r2SCAN gives monoclinic PS3Sc6Se2 in C2/m a Sc–P nearest-neighbor distance of 2.57 Å, a Sc–S nearest-neighbor distance of 2.57 Å and a Sc–Se nearest-neighbor distance of 2.75 Å.
r2SCAN gives monoclinic NiPt3Si4 in P2_1/m a Ni–Si nearest-neighbor distance of 2.32 Å and a Pt–Si nearest-neighbor distance of 2.36 Å.
r2SCAN predicts that TmPtIn in P-62m has a Pt–In nearest-neighbor distance of 2.75 Å and a Tm–Pt nearest-neighbor distance of 2.98 Å.
r2SCAN gives rhombohedral BaPt9Y2 in R-3m a Pt–Pt nearest-neighbor distance of 2.65 Å, an Y–Pt nearest-neighbor distance of 3.09 Å and a Ba–Pt nearest-neighbor distance of 3.16 Å.
r2SCAN+rVV10 gives RbAuSeS2 in C2/c a Se–S nearest-neighbor distance of 2.26 Å, an Au–S nearest-neighbor distance of 2.30 Å and a Rb–S nearest-neighbor distance of 3.27 Å.
r2SCAN predicts that orthorhombic Ni14PtZn in Amm2 has a Ni–Ni nearest-neighbor distance of 2.44 Å, a Ni–Pt nearest-neighbor distance of 2.49 Å and a Pt–Zn nearest-neighbor distance of 2.50 Å.
r2SCAN gives hexagonal AsPt2 in P6_3/mmc a Pt–As nearest-neighbor distance of 2.50 Å.
r2SCAN+rVV10 gives LiCaBi in Pnma a Li–Bi nearest-neighbor distance of 2.83 Å and a Ca–Bi nearest-neighbor distance of 3.24 Å.
r2SCAN predicts that MgZrIrAl in F-43m has a Mg–Al nearest-neighbor distance of 2.78 Å, a Mg–Zr nearest-neighbor distance of 2.78 Å and a Zr–Ir nearest-neighbor distance of 2.78 Å.
r2SCAN predicts that monoclinic La2RhSn2 in C2/m has a Rh–Sn nearest-neighbor distance of 2.70 Å and a La–Rh nearest-neighbor distance of 3.00 Å.
r2SCAN gives monoclinic Mg3Si2 in C2/c a Si–Si nearest-neighbor distance of 2.46 Å and a Mg–Si nearest-neighbor distance of 2.66 Å.
r2SCAN predicts that NaRhO(AsO4) in C2/c has an As–O nearest-neighbor distance of 1.69 Å, a Rh–O nearest-neighbor distance of 1.89 Å and a Na–O nearest-neighbor distance of 2.28 Å.
r2SCAN predicts that monoclinic Ru2Sc3Y2 in C2/m has a Sc–Ru nearest-neighbor distance of 2.67 Å and an Y–Ru nearest-neighbor distance of 2.88 Å.
r2SCAN+U+rVV10 predicts that rhombohedral CaCl6Cs2Ni in R-3m has a Ni–Cl nearest-neighbor distance of 2.41 Å, a Ca–Cl nearest-neighbor distance of 2.66 Å and a Cs–Cl nearest-neighbor distance of 3.61 Å.
r2SCAN gives monoclinic AcF7Rh in P2_1 a Rh–F nearest-neighbor distance of 1.89 Å and an Ac–F nearest-neighbor distance of 2.47 Å.
r2SCAN gives monoclinic Ag2In4Sr3 in C2/m an Ag–In nearest-neighbor distance of 2.87 Å, a Sr–In nearest-neighbor distance of 3.34 Å and a Sr–Ag nearest-neighbor distance of 3.37 Å.
r2SCAN+rVV10 predicts that monoclinic C16H12BrNO3 in P2_1 has a H–N nearest-neighbor distance of 1.02 Å, a C–H nearest-neighbor distance of 1.08 Å, a C–O nearest-neighbor distance of 1.22 Å, a C–C nearest-neighbor distance of 1.38 Å and a C–Br nearest-neighbor distance of 1.90 Å.
r2SCAN predicts that hexagonal Ca2Ga3Pt in P6_3/mmc has a Pt–Ga nearest-neighbor distance of 2.68 Å and a Ca–Ga nearest-neighbor distance of 3.10 Å.
r2SCAN predicts that hexagonal AmCFO3 in P-62m has a C–O nearest-neighbor distance of 1.28 Å and an Am–F nearest-neighbor distance of 2.31 Å.
r2SCAN gives triclinic AmLa3Li2O12Sb2 in P1 a Sb–O nearest-neighbor distance of 1.98 Å, a Li–O nearest-neighbor distance of 2.08 Å, an Am–O nearest-neighbor distance of 2.34 Å and a La–O nearest-neighbor distance of 2.41 Å.
r2SCAN gives Ca2Ni7InP3 in I-4m2 a Ni–P nearest-neighbor distance of 2.18 Å, a Ni–In nearest-neighbor distance of 2.60 Å, a Ni–Ni nearest-neighbor distance of 2.60 Å and a Ca–P nearest-neighbor distance of 2.87 Å.
r2SCAN+rVV10 predicts that orthorhombic BiTe3Y4 in Cmmm has an Y–Te nearest-neighbor distance of 3.08 Å and an Y–Bi nearest-neighbor distance of 3.09 Å.
r2SCAN+U predicts that monoclinic O10Pu3Rb4 in P2_1/c has a Pu–O nearest-neighbor distance of 1.90 Å and a Rb–O nearest-neighbor distance of 2.92 Å.
r2SCAN gives tetragonal FePt2Zr in P4/mmm a Pt–Pt nearest-neighbor distance of 2.81 Å and a Zr–Fe nearest-neighbor distance of 2.81 Å.
r2SCAN gives monoclinic BaCeCrN4 in P2_1/m a Cr–N nearest-neighbor distance of 1.69 Å, a Ce–N nearest-neighbor distance of 2.36 Å and a Ba–N nearest-neighbor distance of 2.80 Å.
r2SCAN predicts that cubic FeZn6 in Fm-3m has a Fe–Zn nearest-neighbor distance of 2.62 Å.
r2SCAN gives CsNa2AuO2 in Pnnm an Au–O nearest-neighbor distance of 2.01 Å, a Na–O nearest-neighbor distance of 2.26 Å and a Cs–O nearest-neighbor distance of 3.20 Å.
r2SCAN+rVV10 predicts that monoclinic Al2P3Rb3 in P2_1/m has an Al–P nearest-neighbor distance of 2.35 Å and a Rb–P nearest-neighbor distance of 3.31 Å.
r2SCAN+rVV10 gives triclinic AgBr8H2Pu in P-1 a H–Br nearest-neighbor distance of 1.45 Å, an Ag–Br nearest-neighbor distance of 2.67 Å and a Pu–Br nearest-neighbor distance of 2.73 Å.
r2SCAN gives Cu2Si2AsP3 in C2 a Cu–P nearest-neighbor distance of 2.25 Å, a Si–P nearest-neighbor distance of 2.26 Å and a Cu–As nearest-neighbor distance of 2.37 Å.
r2SCAN gives ZrCuInGa in Pmmm a Cu–In nearest-neighbor distance of 2.86 Å and a Zr–Ga nearest-neighbor distance of 2.86 Å.
r2SCAN predicts that hexagonal HfNb3S6 in P6_322 has a Nb–S nearest-neighbor distance of 2.49 Å and a Hf–S nearest-neighbor distance of 2.54 Å.